gaseous Al(MeCp), name: (methylcyclopentadienyl)aluminium by G0W0@ωB97X-D3(BJ)//ωB97X-D3(BJ) => vertical ionization energy from occupied level 1 (counted from the HOMO, degenerate levels as one) 7.9 eV